HISS predicts that Sc₂C (space group P3̄m1) has a computed bandgap of 0.00 eV.

DFT (PBEsol) gives Al₂Te₅ (space group I4/m) a computed bandgap of 1.22 eV.

hybrid DFT (HSE06) gives Ni2InF8 (space group C2/m) (on the lattice of Pd2InF8) a computed bandgap of 0.00 eV.

When unstrained ZrO2 (tetragonal, P42/nmc) is measured, the band gap is 5.8 eV. GW (G0W0@PBEsol) gives t-ZrO₂ (biaxially strained by -2% in the (100) plane) a computed bandgap of 5.53 eV.

HISS+SOC gives In₂SnGeSe₄ (space group P2/m) a computed bandgap of 0.00 eV.

hybrid DFT (HSE06) gives KLiCu2Br4 (space group I222) a computed bandgap of 3.44 eV.

rVV10 gives α-Bi₂SeO₅ (biaxially strained by +3% in the (001) plane) a computed bandgap of 2.76 eV.

hybrid DFT (HSE06) gives AgTlI2 (space group I4/mcm) (at 4 GPa) a computed bandgap of 1.67 eV.

WC predicts that La₂AgGa₃ (space group P3m1) (at 1.5 gigapascals) has a computed bandgap of 0.00 eV.

hybrid DFT (HSE06) predicts that Ag2CdSnSe4 (space group I-42m) (+4.5% biaxial strain in the (110) plane) has a computed bandgap of 0.58 eV.

TM gives Ca₂AgSi (space group Fm3̄m) a computed bandgap of 0.00 eV.

DFT (PBEsol) predicts that MoPdGe (space group P-62m) (on the lattice of TiPdGe) has a computed bandgap of 0.00 eV.

Measurements on Sb2S3 (Pnma) find a band gap of 1.68 eV. r²SCANh gives stibnite (Sb₂S₃) a computed bandgap of 1.93 eV.

SCAN predicts that ScIn₂AlN₄ (space group Amm2) has a computed bandgap of 1.60 eV.

GW (G0W0@HSE06) predicts that KInCl4 (space group I-4) has a computed bandgap of 6.94 eV.

optB88-vdW predicts that K₂Mg₃PbP₄ (space group C222) has a computed bandgap of 0.32 eV.